r2SCAN-D4//ωB97X-D3(BJ) gives the gas-phase dissociation ZnCl(Me-amd) → ZnCl + Me-amd (Me-amd: N,N'-dimethylacetamidinato) (remark: not checked against measurements) a BDE at 0 K of 3.51 eV.